Task: estimate the r²SCAN+rVV10 result for the reaction Ta(NMe2)5 → Ta(NMe2)4* + NMe2* (dissociative adsorption) on bare Ge(100), with buckled dimers (p(2×2)) (1.28 nm² cell).
Answer: length of the new Ta-Ge bond in the product 2.82 Å and length of the new N-Ge bond in the product 1.89 Å